DFT results

We ran LDA on r2SCAN+rVV10 geometries on a short-circuited Ru(0001)/wurtzite AlN(0001)/Ru(0001) capacitor (16 cation layers, hcp Ru electrodes strained to the film's in-plane lattice, abrupt interfaces, single domain) (remark: the same calculation in r2SCAN+rVV10 missed its lab check; sensitive to the k-mesh; includes any change in the interface's bonding) and found that its change in the electron barrier on polarization switching (pointing away from the electrode minus toward it) is -0.14 eV.

When the Ge_Zn defect in zinc telluride (μ_tot(q = +1) = 1 μB, μ_tot(q = 0) = 0 μB) is calculated with r2SCAN + one-dimensional multiphonon theory with HSE06 coupling (remark: other routes probably dominate; depends on where the coupling is taken; such values missed their lab check badly, and real capture can be far faster), the direct multiphonon capture cross-section at 300 K (hole capture at charge 0) is 1.4e-19 cm².